r2SCAN gives P-site Ge (GeP) in B3 aluminum phosphide (q = -1) a d_Ge–Al (4 nearest Al) of 2.39 Å and a Ge–Al bond-stretching stiffness for each of the 4 Al atoms closest to Ge of 7.9 eV/Å².
optB88-vdW//rev-vdW-DF2 gives the reaction Ta(N(CH3)2)4(NH2)* + H* → Ta(N(CH3)2)3(NH2)* + HN(CH3)2* on N-terminated ε-TaN(10-11) (remark: this method puts whole depositions too far uphill) a surface reaction energy ΔE, each adsorbate in its own cell of -1.47 eV.
r2SCAN gives an O vacancy with added 2 H near the interface of nitrided SiO2 on the polar faces of 4H-SiC (0.9 Å into the amorphous SiO2 from interface 1, the Si face, (0001), of 4H-SiC against nitrided SiO2) (remark: one site in one model; not checked against measurements) a ΔE_rxn of passivation by atom exchange with molecular H2 (< 0 if exothermic, mid-gap Fermi level in 4H-SiC) of -1.26 eV.
transition-state theory on r2SCAN+rVV10 predicts that the reaction imidazole → C3H3N2* + H* (by C-H scission) on bare W(110) (1.13 nm² cell, gas at 10 Pa) (remark: this method missed its lab check on sticking probabilities; a lower path may exist) has a log10 of the frequency factor for reaction of the adsorbed molecule in s⁻¹ at 250 °C of 13.4 and a log10[k(250 °C)/s⁻¹] for the adsorbed precursor state reacting of 4.8.
DD-PBE0 on HSE06 geometries predicts that F on C's site next to a vacancy of Si in 4H-SiC (P63mc) (4H polytype, charge -2, spin 1/2, on the hexagonal site of Si and the quasi-cubic site of C, about C1 symmetry, nucleus: Si with 4 C at 1.83 to 1.91 Å, 1.83 Å from the atom with the most spin) (remark: the isotropic part lacks core polarization) has a ²⁹Si isotropic hyperfine coupling constant of 27.9 MHz and an anisotropic ²⁹Si hyperfine constant b (A∥ = a + 2b) of 0.63 MHz.
transition-state theory on rev-vdW-DF2//r2SCAN+rVV10 gives (diisopropylamino)silane adsorbed on clean Mo(110) surface (in-plane cell area 1.12 nm², pressure of the gas 10 Pa) (remark: this method missed its lab check on desorption) a lg θ_eq for molecular adsorption at 250 °C, with no reactions considered of 0.0.
r2SCAN+rVV10 predicts that the reaction Al-O + H2O → Al-OH + H-O of one molecule with one Al-O bond in vitreous Al2O3 (lowest identified by screening such bonds) (remark: this method missed its lab check on reaction energies; a learned potential made the glass; the search is unsure in glasses with a metal; the attacked bond doesn't fully break; includes a lasting rearrangement of the glass) has a product-state energy with the free molecule plus empty glass as the zero of energy (negative = more stable) of -1.00 eV.
r2SCAN gives an O atom (bonded to 2 In and 1 Ga; 3.18 Å from the defect) at interstitial H (charge -1; as a hydroxyl; nearest metals Zn at 2.3 Å, In at 2.6 Å, In at 2.7 Å, In at 2.8 Å and Ga at 2.9 Å) in a-InGaZnO4 (low density, 4.75 g/cc) (remark: not checked against measurements; a learned potential made the glass; metals trap two of the electrons, and in HSE06 such forms are almost never as stable as charge +1; includes a lasting rearrangement of the glass; without the cell's charged background, about 0.2 eV higher per unit of positive charge; with the core hole its sign may differ) an initial-state O 1s core-level shift (CLS) from the mean O binding energy in the defect-free film of -0.36 eV and an initial-state ΔBE(O 1s) vs. the same atom without the defect of -0.45 eV.
r2SCAN+rVV10 gives the reaction Ru(tmm)(CO)3 → Ru(tmm)(CO)2* + CO* (Ru(tmm)(CO)3 = tricarbonyl(trimethylenemethane)ruthenium) at a full inhibitor layer of thiophene (bound by thiophene → C4H3S* + ½ H2; 3.9 per nm²) on bare TiN(100) (1.78 nm² cell) (remark: not checked against measurements; from a constrained structure, not a true saddle; its electronic state is in doubt; the top may be a constrained point on the way into the layer) an energy of the transition state with respect to the separated reactants of 0.99 eV, an E_a from the adsorbed state of 1.80 eV and a transition-state destabilization by the inhibitor (positive if raised), inhibited minus uninhibited surface at their respective best sites of 1.76 eV.
CCSD(T)//ωB97X-D3(BJ) gives the gas-phase dissociation Te(tBu)F → Te(tBu) + F (remark: not checked against measurements) a bond dissociation energy at 0 K of 3.65 eV.
ωB97M-V//ωB97X-D3(BJ) predicts that the gas-phase dissociation Mo(CO)4(OH2)⁺ → Mo(CO)4 + H2O⁺ (remark: not checked against measurements; far from the other functionals) has a dissociation energy at 0 K of 6.26 eV.
r2SCAN gives Al migration by the vacancy mechanism in diamond cubic Si (Fd-3m) (path: the lowest for long-range travel, on Si's site, paired with a vacancy of Si, charge 0) (remark: this method missed its lab check) an activation volume for migration (positive when the barrier increases with pressure) of 2.4 Å³, a minimum ∂E_m/∂ε_biax over orientations, (001) plane, tensile strain positive of -35 meV/%, a dE_m/dε for in-plane biaxial strain, (001) plane (ε > 0 in tension, max. over orientations) of -1 meV/%, a (∂E_m/∂ε)_min over orientations, uniaxial stress along [110], tension positive of -89 meV/% and a highest change in migration barrier per unit tensile strain over all orientations, uniaxial stress along [110] of 65 meV/%.
TASK on r2SCAN+rVV10 geometries gives a wurtzite Al0.67Sc0.33N(0001) capacitor with short-circuited Mo(110) electrodes (bcc molybdenum constrained to the film's in-plane cell, ordered alloy 10 cationic layers thick with minority cations along zigzag chains, one domain, sharp interfaces) (remark: not checked against measurements) an out-of-plane E-field in the film (negative if depolarizing) of 2.0 MV/cm.
r2SCAN gives W diffusion via vacancies in tungsten carbide (P-6m2) (diffusion of the material's own atoms) (remark: not checked against measurements; activation energies built on it missed their lab check) a 3D migration barrier of 4.02 eV.
PBEsol (partly with r2SCAN force constants) + T-matrix and Boltzmann transport predicts that Al-site Ir (IrAl) in 2H-aluminum nitride (direction-averaged, q = +2, n_def = 1e20 cm⁻³, carrier-phonon scattering not included) (remark: the same calculation in r2SCAN missed its lab check on dopants that give free carriers; the defect's scattering is probably a little low; from a small supercell, whose images affect the defect strongly) has a relative decrease in lattice thermal conductivity κ_L at 300 K of 71 % and a 1/κ_defective − 1/κ_pristine at 300 K of 8.0 m K/kW.
ωB97X-D3(BJ) gives gaseous ZrCl4(NHMe2) (name: tetrachloro(dimethylamine)zirconium) a ∠(Cl–Zr–N)_max of 179 deg.
PBE0-D3(BJ) predicts that the gas-phase reaction Mg(OH)2 → Mg(OH) + OH has a Mg-L bond length in the reactant (L = leaving ligand, bound through O) of 1.774 Å, a total Mayer-Wiberg bond order to the leaving ligand of 0.33, a k_rel (relaxed force constant) of the bond undergoing dissociation of 203 N/m, a Σq_Bader over the atoms of the leaving ligand, reactant state of -0.88 e and a vertical bond dissociation energy, electronic energy only of 438 kJ mol⁻¹.
r2SCAN-D4/SMD//B3LYP-D4 with 12 explicit outer waters gives the aqueous-phase conversion of [B(OH)4]⁻ to [B(C2H3O2)(OH)3]⁻ by C2H4O2 with release of H2O (ligand, in any protonation state: acetate) (remark: not checked against measurements, and ωB97M-V/SMD's mean absolute error on binding constants is 1.8 log units) a decadic logarithm of K_eq at 25 °C of 1.0.
ωB97M-V//ωB97X-D3(BJ) gives gaseous Ti(NH2)(NMe2) (name: amido(dimethylamido)titanium) (remark: a structure keeps a stray imaginary mode) an E(cation//cation) − E(cation//neutral) of -0.14 eV.
B2GP-PLYP-D3(BJ)//ωB97X-D3(BJ) predicts that the gas-phase dissociative ionization e⁻ + SbH2Br → SbHBr⁺ + H + 2 e⁻ (remark: not checked against measurements) has a thermochemical onset at 0 K of 10.87 eV.
ωB97M-V//r2SCAN+rVV10 gives the reaction O-H* + Hf(NMe2)4 → O-Hf(NMe2)3* + HNMe2 (Hf(NMe2)4 = tetrakis(dimethylamido)hafnium) on OH-terminated amorphous HfO2 (6.7 OH nm⁻²) (1.19 nm² supercell) (remark: not checked against measurements; one patch of a glass that a learned potential made) a reaction energy from the separated reactants to the adsorbed products of -3.37 eV, an E(separated products) − E(separated reactants) of -2.20 eV and a product desorption energy of 1.17 eV.
CCSD(T)//PBE0-D3(BJ) predicts that the gas-phase reaction AsH2Cl → AsH2 + Cl has a bond dissociation enthalpy (BDE) at 298 K of 297.2 kJ mol⁻¹.
HSE06 gives C on Mo's site in 2H-MoS2 (P63/mmc) an acceptor ionization energy (0/−) of 0.47 eV and a charge-state transition level (0/−) under the CBM of 0.98 eV.
r2SCAN predicts that a Ga atom (bonded to 4 O; 3.78 Å from the defect) at an O vacancy (charge +2; the missing O was bonded to 2 In and 1 Ga; nearest metals In at 2.3 Å, In at 2.3 Å, Ga at 2.4 Å, Zn at 2.6 Å and Zn at 3.4 Å) in amorphous In-Ga-Zn-O (In:Ga:Zn = 4:2:3) (remark: not checked against measurements; a learned potential made the glass; without the cell's charged background, about 0.2 eV higher per unit of positive charge; with the core hole its sign may differ) has an initial-state Ga 1s core-level shift (CLS) from the mean Ga binding energy in the defect-free film of 0.14 eV and an initial-state ΔBE(Ga 1s) vs. the same atom without the defect of -0.07 eV.